Computed values

1. 1T-titanium diselenide: PBEsol with the coupling to phonons linear specific heat coefficient 3.48 mJ/(mol K²)
2. Ba2PdZn (Amm2, orthorhombic): PBEsol with the coupling to phonons linear specific heat coefficient 8.63 mJ/(mol K²)
3. Li2CaGe2 (R-3m, rhombohedral): PBEsol with the coupling to phonons linear specific heat coefficient 2.97 mJ/(mol K²)
4. LaCuAl4Si2 (P4/mmm): PBEsol with the coupling to phonons linear specific heat coefficient 12.70 mJ/(mol K²)
5. BiPtS (P213, cubic): PBEsol with the coupling to phonons linear specific heat coefficient 5.65 mJ/(mol K²)
6. PdPt2 (P63/mmc, hexagonal): PBEsol with the coupling to phonons linear specific heat coefficient 20.21 mJ/(mol K²)
7. L12-ordered CuAu3: PBEsol with the coupling to phonons linear specific heat coefficient 3.39 mJ/(mol K²)
8. Ti2TaRe (I4/mmm, tetragonal): PBEsol with the coupling to phonons linear specific heat coefficient 22.80 mJ/(mol K²)
9. Zr3Cd2 (I4/mmm, tetragonal): PBEsol with the coupling to phonons linear specific heat coefficient 14.64 mJ/(mol K²)
10. Th2Ni2SnBi (P-4m2, tetragonal): PBEsol with the coupling to phonons linear specific heat coefficient 11.20 mJ/(mol K²)
11. Li2CuSi2 (I41/amd, tetragonal): PBEsol with the coupling to phonons linear specific heat coefficient 3.45 mJ/(mol K²)
12. LiAg2Ge (Fm-3m): PBEsol with the coupling to phonons linear specific heat coefficient 3.29 mJ/(mol K²)
13. RaAgAu (Pmmm): PBEsol with the coupling to phonons linear specific heat coefficient 2.74 mJ/(mol K²)
14. ThOs2 (Fd-3m, cubic): PBEsol with the coupling to phonons linear specific heat coefficient 12.48 mJ/(mol K²)
15. KGa2Ge2 (I4/mmm): PBEsol with the coupling to phonons linear specific heat coefficient 3.98 mJ/(mol K²)
16. Pd5GaI2 (I4/mmm): PBEsol with the coupling to phonons linear specific heat coefficient 8.43 mJ/(mol K²)